According to PBE, Ge_Pd (q = 0) in monoclinic NiPdGeSi in P2_1/m, No. 11 (32-atom host supercell, chemical potentials taken from the elemental phases) (remark: doubtful: it includes the strain energy of another functional's geometry) has an E_form of 2.65 eV.

At the SevenNet-l3i5 (machine-learned potential) level, H_i (q = 0) in rhombohedral GaInO3 in R3c, No. 161 (40-atom host supercell, chemical potentials taken from the elemental phases) shows an E_form of 0.62 eV.

At the r2SCAN level, V_Te (q = 0) (next to 3 Hg and 1 Mg) in trigonal Hg3Cd2MgTe6 in P3m1, No. 156 (36-atom host supercell, chemical potentials taken from the elemental phases) shows an E_form of 1.41 eV.

According to PBE, V_Pt (q = 0) in tetragonal NiPtSi in I-4m2, No. 119 (24-atom host supercell, chemical potentials taken from the elemental phases) has an E_form of 2.46 eV.

According to PET-OMat-S (machine-learned potential), Pb_Ag (q = 0) (3-fold site) in trigonal Pb2Ag5O6 in P-31m, No. 162 (26-atom host supercell, chemical potentials taken from the elemental phases) has an E_form of -0.90 eV.

According to AM05, V_Nb (q = 0) in tetragonal Nb2ZrHfO8 in P422, No. 89 (24-atom host supercell, chemical potentials taken from the elemental phases) (remark: doubtful: it includes the strain energy of another functional's geometry) has an E_form of 2.62 eV.

At the BLYP level, a neutral Co-on-Ge antisite in Co4GeSi3 in R3 (32-atom cell, from the pure elements) (remark: doubtful: it includes the strain energy of another functional's geometry) shows an E_form of 0.07 eV.

At the PBE level, a neutral O vacancy in CaCuO2 in P4/mmm (32-atom cell, from the pure elements) shows an E_form of 2.24 eV.

According to LDA, V_Al (q = 0) (site 1 of 3) in monoclinic Al5B2P7 in Cm, No. 8 (28-atom host supercell, chemical potentials taken from the elemental phases) (remark: doubtful: it includes the strain energy of another functional's geometry) has an E_form of 3.48 eV.

According to PET-MAD-S 1.6 (machine-learned potential), Pt_i (q = 0) in monoclinic Pt4MoZrSi6 in Pm, No. 6 (24-atom host supercell, chemical potentials taken from the elemental phases) has an E_form of 1.72 eV.

At the PBE+D3(BJ) level, V_W (q = 0) in hexagonal tungsten diselenide (WSe2) in P6_3/mmc, No. 194 (24-atom supercell at -1.2% equibiaxial strain parallel to (0001), W-rich growth conditions) shows an E_form of 4.82 eV.

According to MACE-MPA-0 (machine-learned potential), a neutral O vacancy (site 2 of 5) in MgZn4O5 in R3m (30-atom cell, from the pure elements) has an E_form of 5.85 eV.

According to PBE, V_Nb (q = 0) (site 2 of 3) in monoclinic ordered Ta0.5Nb0.5N in Pm, No. 6 (24-atom host supercell, chemical potentials taken from the elemental phases) has an E_form of 3.84 eV.

According to PBE, V_B (q = 0) in Cr23C6-type Co23B6 (29-atom cell, Co-rich growth conditions) has an E_form of 1.01 eV.

According to RPBE+D3, V_Ge (q = 0) in orthorhombic ordered Sn0.5Ge0.5 in Pmma, No. 51 (32-atom cell, Ge-rich growth conditions) (remark: doubtful: it includes the strain energy of another functional's geometry) has an E_form of 1.07 eV.

According to PBEsol, a neutral Mo vacancy in WMoO6 in P4mm (32-atom cell, from the pure elements) (remark: doubtful) has an E_form of 17.69 eV.